First-principles data

Within LDA (VWN), I substituting for S in 1T-TaS2 in P-3m1 (25% I) is found to have an electronic DOS in a window of about ±0.4 eV centered on the Fermi energy of 0.544 states/eV per atom.
Within DFT-PBEsol, a neutral vacant In site in Rh6In3B2Sn2 in P-62m (cell size N_atoms = 26) is found to have an electronic DOS in a window of about ±0.4 eV centered on the Fermi energy of 0.433 states/eV per atom.
S substituting for B in NpB2C in R-3m (substituted fraction x = 1/12) was studied in DFT-r2SCAN, where its electronic DOS in a window of about ±0.4 eV centered on the Fermi energy equals 0.447 states/eV per atom, its degree of spin polarisation around EF equals 43.20 %, its total magnetic moment per cell equals 20.2 μ_B and its largest atomic spin magnetic moment equals 3.531 μ_B.
Within DFT-PBEsol, Hf substituting for Zr in ZrCu5 in P6/mmm (substituted fraction x = 1/6) is found to have an electronic DOS in a window of about ±0.4 eV centered on the Fermi energy of 0.690 states/eV per atom.
Within optPBE-vdW, HfTi9Ge6 in P312 is found to have an electronic DOS in a window of about ±0.4 eV centered on the Fermi energy of 0.779 states/eV per atom.
LaPd4P2 in P4_2/mnm was studied in DFT-r2SCAN, where its electronic DOS in a window of about ±0.4 eV centered on the Fermi energy equals 0.585 states/eV per atom.
Li substituting for Al in theta-Al2Cu in I4/mcm (6.25% Li substitution) was studied in DFT-PBEsol, where its electronic DOS in a window of about ±0.4 eV centered on the Fermi energy equals 0.346 states/eV per atom.
Within AM05, a neutral vacant O site (site 1 of 2) in Rb2PdPtO4 in Pm (cell size N_atoms = 32) (remark: doubtful: the average over energy may be far from the value at the Fermi level itself, and can even change the other way) is found to have an electronic DOS in a window of about ±0.4 eV centered on the Fermi energy of 0.722 states/eV per atom.
Within r2SCAN+D3(BJ)-ATM, a neutral interstitial H atom in SrAu11Cu in P-1 (cell size N_atoms = 26) is found to have an electronic DOS in a window of about ±0.4 eV centered on the Fermi energy of 0.247 states/eV per atom.
A neutral N interstitial in Pt2PdSi4 in R-3m (28-atom cell) was studied in BLYP, where its electronic DOS in a window of about ±0.4 eV centered on the Fermi energy equals 0.329 states/eV per atom.
Zr5Si4 in P63/mcm was studied in DFT-HSE06, where its electronic DOS in a window of about ±0.4 eV centered on the Fermi energy equals 0.383 states/eV per atom.
Within PBEsol+SOC, a neutral N interstitial in CrAl7 in Fm-3m (32-atom cell) is found to have an electronic DOS in a window of about ±0.4 eV centered on the Fermi energy of 0.480 states/eV per atom, a largest atomic spin magnetic moment of 2.648 μ_B and a largest orbital moment magnitude on any atom of 0.012 μ_B.
Within DFT-HSE06, SiSn in I-4m2 is found to have an electronic DOS in a window of about ±0.4 eV centered on the Fermi energy of 0.037 states/eV per atom.
Within DFT-PBEsol, Rh2AuIn in P4/mmm is found to have an electronic DOS in a window of about ±0.4 eV centered on the Fermi energy of 0.844 states/eV per atom.
BaCo2P4 in I4/mmm was studied in DFT-PBEsol, where its electronic DOS in a window of about ±0.4 eV centered on the Fermi energy equals 0.591 states/eV per atom.
Pd substituting for Ru (8-fold site) in WRu5Si4 in P4/mmm (10% Pd substitution) was studied in r2SCAN+SOC, where its electronic DOS in a window of about ±0.4 eV centered on the Fermi energy equals 0.331 states/eV per atom.